When HfSnS₄ (P-3m1, no. 164) (+1% biaxial strain in the (0001) plane) is calculated with r²SCAN+D3(BJ), the cell length a is 3.675 Å, the lattice parameter c is 11.74 Å, the density is 5.144 g/cm^3, the average distance from each atom to its closest neighbor is 2.560 Å, the minimum distance from Sn to its nearest neighbors is 2.573 Å and the maximum distance from Sn to its first-shell neighbors is 2.573 Å.